DFT results

crystal; symmetry; experiment; theory; result
layered hexagonal AlN; -; AlN (P63mc): electronic permittivity = 4.6; PBE; "min. optical phonon freq. at Γ (imag. as negative) 201.6 cm^-1; average high-frequency dielectric constant 4.663"
Sc₃TiN₄; Pm3̄m, no. 221; -; PET-MAD-S 1.6 (machine-learned potential); min. optical phonon freq. at Γ (imag. as negative) 178.3 cm^-1